crystal, symmetry, system, method, remark, result
aluminum (Al), Fm-3m, "(111) cleavage with Y replacing Al atoms at the fracture plane, 3.63 Y atoms/nm² (1 per 4 primitive surface cells), charge-neutral supercell, cleaved between atomic layers 2.30 Å apart", RPBE on rescaled r2SCAN geometries, the same calculation in r2SCAN missed its lab check, segregation energy per Y atom from the bulk to the relaxed fracture surface (negative for an embrittler) -0.26 eV; relative change in relaxed cleavage energy compared with the pristine crystal -9.6 %
BaNi2Al9, P6/mmm, r2SCAN-optimized geometry, LAK, -, G/A (ballistic) across (0001) 0.424 ×10¹⁵ S/m²; G/A (ballistic) across (10-10) 0.370 ×10¹⁵ S/m²; G/A (ballistic) across (11-20) 0.371 ×10¹⁵ S/m²; G/A (ballistic) across (10-11) 0.417 ×10¹⁵ S/m²